GGA-PBEsol gives monoclinic Cs₇RbAs₂I₂ (#6) a Cs₄AsI–Rb₄AsI mixing energy (R-3m endmembers as reference) of -0.965 meV atom⁻¹.